First-principles data

gaseous Si(vinyl)3, name: trivinylsilicon | G0W0@ωB97X-D3(BJ)//ωB97X-D3(BJ) (remark: not checked against measurements) | ionisation energy of occupied level 1, counted from the highest, degenerate levels grouped: 6.9 eV | ionisation energy of occupied level 2, counted from the highest, degenerate levels grouped: 10.1 eV | ionisation energy of occupied level 3, counted from the highest, degenerate levels grouped: 10.3 eV | ionisation energy of occupied level 4, counted from the highest, degenerate levels grouped: 10.8 eV | ionisation energy of occupied level 5, counted from the highest, degenerate levels grouped: 11.2 eV | ionisation energy of occupied level 6, counted from the highest, degenerate levels grouped: 11.3 eV
w-aluminium nitride, substitutional Sn impurity at the Al site (Sn<sub>Al</sub>), net charge 0, electron spin 1/2, roughly Cs local symmetry | HSE06 hybrid DFT (remark: this charge is never the stable one) | combined contribution of all aluminum atoms to the net spin magnetisation: 0.14 electrons | combined contribution of all nitrogen atoms to the net spin magnetisation: 0.59 electrons | combined contribution of all tin atoms to the net spin magnetisation: 0.26 electrons